With DFT (r2SCAN), we obtain for orthorhombic sodium lead scandium sulfide NaPbScS3 in Imm2 a V/N of 22.6 Å³/atom. With r2SCAN+rVV10, we obtain for hexagonal Li3AsI in P63/mmc a mass density of 3.02 g cm⁻³, an E_hull (compound itself excluded from the hull) of 252 meV per atom, an atomization energy per atom of 2.61 eV atom⁻¹ and a total density of states (TDOS) at E_F of 0.00 per eV per atom. With DFT (r2SCAN), we obtain for hexagonal lithium beryllium silicide Li2Be3Si in P63/mmc a ΔE_f of -0.06 eV atom⁻¹. With r2SCAN+rVV10 with independent particles and HSE06's gap, at long wavelengths, we obtain for monoclinic NbBrCl3 in C2/m a Δn(ω→0) in the IPA of 0.347 and a n(0) (IPA) of 2.28.